{"formula": "SnSe", "case": "2D sheet, both in-plane lattice constants changed by +1.2%", "xc": "DFT-LDA", "energy relative to the unstrained structure [meV/atom]": 2.709, "mean in-plane 2D stress (positive = tensile) [N/m]": 0.788}
{"formula": "HfTaSi4", "sg": "F222", "xc": "GGA-PBE", "E_form [eV atom⁻¹]": -0.48}
{"formula": "TiVO4", "sg": "I-4m2", "case": "-1% biaxial strain in the (110) plane", "xc": "GGA-PBE", "average DOS within approximately ±0.2 eV of the Fermi level [states/eV per atom]": 0.539, "spin polarization near the Fermi level [%]": 94.32, "highest spin magnetic moment among all atomic sites [μB]": 0.969, "energy relative to the unstrained structure [meV/atom]": 1.534, "mean in-plane normal stress in the tension-positive convention [GPa]": -2.060}
{"formula": "MgO", "sg": "Fm-3m", "measured": "a = 4.211 Å (periclase, powder, from sulfate calcined at 1200-1500 C, 30 nm crystallites), density = 3.58 g/cm³ (magnesia)", "xc": "GGA-PBE", "cell length a [Å]": 4.247, "density ρ [g/cc]": 3.495, "average nearest-neighbour interatomic distance [Å]": 2.123, "closest interatomic contact involving magnesium [Å]": 2.123}